First-principles data

## zinc-blende silicon carbide, Ga-on-C substitution (Ga<sub>C</sub>), defect density 1e20 cm-3, +2 charge state, 3 unpaired spins, electron-phonon scattering not included
PBEsol (partly with r2SCAN force constants) + T-matrix and Boltzmann transport results
remark: the same calculation in r2SCAN missed its lab check on dopants that give free carriers; the defect's scattering is probably a little low; leaves out scattering by the defect's spin or reorientation; from a small supercell, whose images affect the defect strongly
mean phonon-defect scattering rate (2 THz): 0.92 ns⁻¹
mean phonon-defect scattering rate (3 THz): 16 ns⁻¹
mean phonon-defect scattering rate (4 THz): 570 ns⁻¹
mean phonon-defect scattering rate (6 THz): 55 ns⁻¹
mean phonon-defect scattering rate (8 THz): 130 ns⁻¹
mean phonon-defect scattering rate (12 THz): 150 ns⁻¹

## cubic BAs (F-43m), interstitial H, neutral, 1 unpaired electron, 1e20 defects/cm³
HSE06 (partly with r2SCAN force constants) + T-matrix and Boltzmann transport results
remark: the same calculation in r2SCAN missed its lab check; leaves out scattering by the defect's spin or reorientation; from a small supercell, whose images affect the defect strongly; rough, as an atom is too loosely held to be harmonic
mean phonon-defect scattering rate (1.5 THz): 0.25 ns⁻¹
mean phonon-defect scattering rate (2 THz): 0.94 ns⁻¹
mean phonon-defect scattering rate (3 THz): 9.7 ns⁻¹
mean phonon-defect scattering rate (4 THz): 95 ns⁻¹
mean phonon-defect scattering rate (6 THz): 41 ns⁻¹
mean phonon-defect scattering rate (8 THz): 28 ns⁻¹

## zinc-blende Ge<sub>0.5</sub>Si<sub>0.5</sub>, Pt-on-Ge substitution (Pt<sub>Ge</sub>), ordered host, 1×10²⁰ defects per cm³ in charge state 0
r2SCAN + T-matrix and Boltzmann transport results
remark: this method missed its lab check; rough, as its electronic state depends on the k-points; the real, disordered material conducts heat much less well; rough, as an atom is too loosely held to be harmonic
mean phonon-defect scattering rate (0.5 THz): 45 ns⁻¹
mean phonon-defect scattering rate (1 THz): 81 ns⁻¹
mean phonon-defect scattering rate (1.5 THz): 40 ns⁻¹
mean phonon-defect scattering rate (2 THz): 79 ns⁻¹
mean phonon-defect scattering rate (3 THz): 95 ns⁻¹
mean phonon-defect scattering rate (4 THz): 81 ns⁻¹

## wurtzite AlN (P63mc), Ir on Al's site, charge +2, no free-carrier scattering, 1e20 defects/cm³
HSE06 (partly with r2SCAN force constants) + T-matrix and Boltzmann transport results
remark: the same calculation in r2SCAN missed its lab check on dopants that give free carriers; the defect's scattering is probably a little low; from a small supercell, whose images affect the defect strongly
mean phonon-defect scattering rate (2 THz): 150 ns⁻¹
mean phonon-defect scattering rate (3 THz): 210 ns⁻¹
mean phonon-defect scattering rate (4 THz): 270 ns⁻¹
mean phonon-defect scattering rate (6 THz): 78 ns⁻¹
mean phonon-defect scattering rate (8 THz): 110 ns⁻¹
mean phonon-defect scattering rate (12 THz): 150 ns⁻¹